[DFT-PBEsol] CsKZnSn (space group Amm2): calculated maximum gap around the Fermi energy = 0.355 eV, calculated energy gap between occupied and unoccupied states = 0.355 eV
[TPSS] fcc vanadium dihydride, O_i (q = 0), 24-atom cell: density of states N(E) averaged over approximately EF ± 0.4 eV = 0.498 states/eV per atom, electron spin polarization in an energy window around EF = 3.56 %, M_tot per cell = 3.684 μ_B, maximum spin magnetic moment on a single atom = 0.791 μ_B
[PET-MAD-S 1.6 (machine-learned potential)] Mg2C3 (space group C2/m), (100) surface, 9.3 Å film: surface energy = 1.71 J m-2
[PET-OMat-S (machine-learned potential)] Al1 Ru4 Ta1 Ti2 (space group R3m), Ti_Al (q = 0), 32-atom cell, from the pure elements: defect formation energy = 0.65 eV
[GAM] As1 Sc4 Se4 (space group I4/m): density of states N(E) averaged over approximately EF ± 0.2 eV = 0.369 states/eV per atom
[DFT (LDA)] Bi1 Cs1 S1 Te1(11-20) surface (space group R3m), 13.0 Å film: electron affinity (EA) = 2.70 eV
[DFT-HSE06] ZrSe2I2, Hf substituting for Zr in a sheet, 25% Hf: thickness excluding van der Waals radii = 4.268 Å, average nearest-neighbor distance at the 8-coordinate dopant site = 2.861 Å, ΔA_atom/A_atom = -0.204 %
[MS1] Hf1 O8 P2 Sr1 (space group C2/m), As_P, 1 in 6 (remark: doubtful: it includes the strain energy of another functional's geometry): substitution energy E_sub = 4.16 eV
[DFT-PBEsol] Ag1 Al3 Au4 Ca2 (space group P-4m2), O_i (q = 0), 30-atom cell: density of states N(E) averaged over approximately EF ± 0.4 eV = 0.398 states/eV per atom
[DFT-r2SCAN] FeCoNiAl (space group F-43m): density of states N(E) averaged over approximately EF ± 0.4 eV = 0.610 states/eV per atom, electron spin polarization in an energy window around EF = -55.43 %, maximum spin magnetic moment on a single atom = 3.181 μ_B
[DFT-PBEsol] Os1 Sb1 Te1(010) surface (space group P21/c), 9.8 Å film: surface energy = 1.24 J m-2
[DFT (LDA)] Cl5 Li1 Pb2 (space group P1): calculated VBM–CBM gap = 3.01 eV
[PET-OMat-S (machine-learned potential)] ordered Zr0.5Ti0.5Fe (space group P4/mmm): V/N = 14.4 A^3/atom
[HSE12s] I12 Ru1 Y7 (space group R-3): maximum spin magnetic moment on a single atom = 0.140 μ_B
[N12] Ca4Pt3Ag (space group R-3m), neutral Ca-on-Ag antisite, 32-atom cell, from the pure elements (remark: doubtful: it includes the strain energy of another functional's geometry): defect formation energy = 0.93 eV
[DFT-PBEsol] ordered PbS0.25Se0.75 (space group P4/mmm), Cl_Se (site 2 of 2), 1 in 12: substitution energy E_sub = -0.37 eV
[DFT-HSE06] S2 Se1 Te3 Zn6 (space group Cm): calculated VBM–CBM gap = 1.82 eV
[r2SCAN+D3(BJ)] Ag3 Sr5 (space group Fmmm), Sr_i (q = 0), 32-atom cell, Sr-rich: defect formation energy = 1.67 eV
[DFT-r2SCAN] Zr6ZnSb2 (space group P-62m), (10-10) surface, 13.2 Å film: density of states N(E) averaged over approximately EF ± 0.2 eV = 0.931 states/eV per atom
[r2SCAN+D4] gallium monochloride (GaCl) (space group C2/m), 2D sheet, 1 layer: electron affinity (EA) = 3.85 eV
[DFT-r2SCAN] Mo5 Ta7 W4 (space group P-43m) (remark: doubtful: two programs disagree under PBEsol): real refractive index (589 nm) = 3.075, imaginary part of the refractive index at 589 nm = 2.918, imaginary part of the refractive index at 193 nm = 3.500
[BEEF-vdW] ordered BiPTe0.75S0.25 (space group Pm): density of states N(E) averaged over approximately EF ± 0.4 eV = 0.173 states/eV per atom
[DFT-r2SCAN] TaNb4Ge3 (space group I4/mcm): density of states N(E) averaged over approximately EF ± 0.4 eV = 0.503 states/eV per atom
[DFT-PBEsol] Si4PN3 (space group C2/m): V/N = 14.2 A^3/atom